Li2MoBr6 (R-3) by PBEsol+SOC -> theoretical band gap 0.00 eV
KSrI3 (Cmcm) by DFT (PBEsol) -> mean electronic relative permittivity 3.515, long-wavelength refractive index (mean over directions) 1.875
Al5As3Sb2 (R3m) by PET-OMAD-S (machine-learned potential) (remark: without LO-TO splitting) -> top optical phonon 358 cm⁻¹
Bi2In2S (R-3m) by HISS -> density of states within about 0.2 eV of the Fermi level 0.365 states/eV per atom
CaBeSbH (P3m1) by r2SCAN meta-GGA -> mean electron mass 0.47 electron masses
BaAl4Ge2Si (P4/mmm) by SevenNet-l3i5 (machine-learned potential) (remark: doubtful: it relaxed to a cell whose proportions differ from the given one's by over 8%) -> lowest optical phonon at the zone centre (negative if imaginary) 29.12 cm⁻¹
SrMg2SbBi (P3m1) by DFT (PBEsol) -> volume 30.5 Å³ per atom
AlB3N4 (P-43m), +3% uniaxial strain along [111] by DFT-LDA -> energy relative to the unstrained cell 12.32 meV/atom, uniaxial stress, positive in tension 19.24 GPa